Simulation summary

LAK on r²SCAN geometries gives GaAlAs2 (P-4m2) with Mg on 12.5% of the Al sites (1.4×10²¹ cm⁻³) (ordered alloy, periodic array of neutral dopants, at the undoped r2SCAN lattice, no spin-orbit coupling) (remark: the same calculation in HSE06 missed its lab check) a calculated doping-induced band gap change between the host-like band edges of -0.047 eV. rev-vdW-DF2 predicts that the reaction CH3CHNCH3* → CH3CNCH3* + H* on Al/Cu-terminated η2-CuAl(001) (axes b < c < a) (remark: not checked against measurements) has a ΔE_rxn (species adsorbed separately) of 0.15 eV. r²SCAN-D4//rev-vdW-DF2 gives solid Mg(C2H12B2N)2(thf) (C2H12B2N has SMILES [BH3-][N+]([BH3-])(C)C) (molecular crystal, C1c1, 2 formula units per primitive cell) (remark: the same calculation in rev-vdW-DF2 missed its lab check on differences between like compounds; melting and decomposition are ignored; this method overstates metal-organics' vapor pressures, on average over tenfold) a base-10 logarithm of the vapor pressure in Pa at 25 °C of -0.6, a base-10 logarithm of the vapor pressure in Pa at 100 °C of 2.9, a base-10 logarithm of the vapor pressure in Pa at 150 °C of 4.5, a base-10 logarithm of the vapor pressure in Pa at 200 °C of 5.8 and a T_subl at p_sat = 1 Torr of 353 K. r2SCAN meta-GGA gives cleavage through a sheet of interstitial H in the (10-10) plane of GaN (P63mc) (wurtzite structure, 3.02 H per nm² or 1 per 2 primitive cells of the plane, neutral cell, cut between atomic planes 1.84 Å apart, with Ga and N outermost on both sides, with H on the relaxed surface after cleaving) (remark: may be a surface state) an ionization energy from the highest occupied level of the H-containing surface of 4.39 eV. rev-vdW-DF2 with spin-orbit coupling predicts that a stack of two identically oriented GeI₂ monolayers arranged as AbC AbC (atomic planes listed from the bottom, A/B/C for anions and a/b/c for cations) (remark: not checked against measurements) has a valence band edge relative to the vacuum level above the top surface (at 0.32 of the distance from Γ to M) of -5.870 eV, a proportion of the valence-band-edge state localised in layer 1 from the bottom of 50 %, a proportion of the valence-band-edge state localised in layer 2 from the bottom of 50 %, an EC(Γ) − E_vac,top of -3.973 eV, a share of the CBM partial charge density in layer 1 from the bottom of 50 % and a share of the CBM partial charge density in layer 2 from the bottom of 50 %. r²SCAN+rVV10 predicts that the band of the Al-O stretch of OH bonded to two Al and Hf (one mode per cell) at the reacting site after the step O-H* + HfI4 → O-HfI3* + HI on OH-terminated α-Al₂O₃(0001) with 15.3 bridging OH nm⁻² (supercell cross-section 1.4 nm²) (remark: the product may have lower forms) has a d_avg of the bonds involved in the stretching mode of 1.861 Å and a bond-parallel Cartesian force constant k∥ between the two bonded atoms of 6.8 eV/Å². DFT (PBEsol) predicts that the band of the Hf-O stretch of OH bonded to Hf (one mode per cell) at the reacting site after the step (O)2HfCl2* + H2O → (O)2HfCl(OH)* + HCl (earlier: HfCl4 binds at O-H and loses Cl as HCl, then the grafted group loses Cl as HCl to another O-H) on amorphous SiO₂ slab bearing 4.1 OH per square nanometer of surface (supercell cross-section 1.5 nm²) (remark: such values missed their lab check in r2SCAN+rVV10; one small patch, and a learned potential made the glass; the product may have lower forms; less sure, as it couples to atoms that were held) has a harm. freq. of 717 cm^-1. a mean-field microkinetic model on optB88-vdW//rev-vdW-DF2 (worse than guessing on published processes) predicts that thermal ALD of CuAl2 on Al/Cu-terminated θ-CuAl2(101) from Cu(P(CH3)3)Cp, then AlI3, then H2 (doses: 10 Pa for 2 s then 100 Pa for 10 s then 100 Pa for 10 s, with 5 s purges) (remark: this model missed its lab check; the precursor already loosens a ligand as it lands; the model has no sink for the precursor's carbon, so any that stays limits growth; saturation is unsure, as dense layers rebuild the surface; no growth of CuAl2, with solid C favoured; that may be false, as this functional puts deposition too far uphill; a gap in growth may be false, as a full layer can jam in the model) has a net per-cycle Al growth at 100 °C of 0.00 atoms/nm² and a net per-cycle Cu growth at 100 °C of 0.00 atoms/nm². PBEsol on HSE06 geometries predicts that a defect pair of a substitutional Al impurity and a substitutional Au impurity (Al_Si–Au_Si) in diamond cubic silicon (charge 0, spin 1, about C3v symmetry, nucleus: Al with 3 Si at 2.43 Å and 1 Au at 2.56 Å, part of the defect, 2.56 Å from the atom with the most spin) (remark: the ground state is unsure; the isotropic part lacks core polarization) has an a_iso(²⁷Al) of -4.91 MHz and a ²⁷Al anisotropic hyperfine constant b (A∥ = a + 2b) of -0.54 MHz. PBEsol on rescaled r²SCAN geometries gives a self-supporting film (orientation (110), thickness 1.09 nm) of tantalum nitride (Fm3̄m, no. 225) (7-layer slab) a Fermi-level DOS per atom of 0.488 states/(eV atom). LAK on r²SCAN geometries gives a Ga atom (bonded to 4 O; to 5 O without the defect; 2.18 Å from the defect) at an O vacancy (charge +2; the missing O was bonded to 3 Ga; nearest metals Ga at 2.2 Å, Ga at 2.5 Å, Ga at 2.6 Å, Ga at 3.1 Å and Zn at 3.1 Å) in amorphous Ga-Zn mixed oxide with a molar Ga-to-Zn ratio of 5:1 (remark: such values missed their lab check; a learned potential made the glass) a quadrupole interaction constant C_Q of the ⁷¹Ga nucleus of -29.6 MHz. DD-PBE0 on HSE06 geometries predicts that the Si vacancy (V_Si) in hafnium silicate (I4₁/amd, no. 141) (charge +2, spin 2, about Cs symmetry, nucleus: O with 1 Si at 1.65 Å and 2 Hf at 2.15 to 2.25 Å, 2.59 Å from the atom with the most spin) (remark: a lower, rearranged state exists; the state is in doubt) has a ¹⁷O hyperfine coupling (Axx + Ayy + Azz)/3 of -7.30 MHz, an axial component of the ¹⁷O hyperfine tensor, (A∥ − A_iso)/2 of 4.47 MHz, a nuclear quadrupole coupling constant of ¹⁷O of -2.71 MHz and a spin density integrated over the atom's Voronoi cell of 0.197 electrons. r²SCAN+rVV10 predicts that the reaction Si-C + HCl → Si-Cl + H-C of one molecule with one Si-C bond in amorphous Si₄₀C₄₄H₆₀ (SiC:H, [H] = 42 at.%) (one bond, 1.88 Å, low-TS site, attacked Si: 3 C, 1 Si, leaving C: 2 H, 2 Si, at 111°, 111° and 112° to the bond) (remark: not checked against measurements; the glass is a bond-switching model) has a ΔE(free molecule + empty glass → pre-reaction complex) of -0.34 eV. HSE06 on r²SCAN+rVV10 geometries gives antipolar HfO₂ (Pbca) with Y at 6.25% of cation sites and 1.56% of O sites left vacant for charge compensation, dopants filling neighbouring cation planes sequentially, planes normal to c of the polar phase (supercell of Hf₃₀Y₂O₆₃, σij = 0 for all components) (remark: not checked against measurements) a calculated Eg (counting any defect levels) of 4.98 eV. HSE06 ΔSCF on r²SCAN+rVV10 geometries predicts that a surface O atom (bonded to 3 Hf, and to Hf of the adsorbate; 1.2 Å below the adsorbate-free surface's top heavy atom) beside intact adsorbed HfCl4 on hydroxyl-covered m-HfO₂(1̄11) with terminal OH at 2.3/nm², bridging OH at 2.3/nm² and H₂O at 2.3/nm² (adsorbed at a surface density of 0.76 × 10¹⁴ per cm²) (remark: its lab check passed, but had no case like this; a bond of the surface opens) has an O 1s core-level binding energy (CLBE, from the surface's pre-adsorption vacuum level, aligned to one measured peak) of 535.33 eV and a XPS chemical shift of O 1s from the substrate component of 0.61 eV. r²SCAN+rVV10 on rescaled rev-vdW-DF2 geometries gives subsurface F interstitial in Ru(101̄0) (energetically most favourable site 2.15–4.3 Å into the slab, at 1.4 F atoms per square nanometre) (remark: the same calculation in rev-vdW-DF2 missed its lab check on pure metals) a solution energy E_sol of F relative to HF(g) − ½ H₂(g) (E_sol < 0 exothermic) of 5.82 eV and an energy with respect to surface-adsorbed F of 6.63 eV.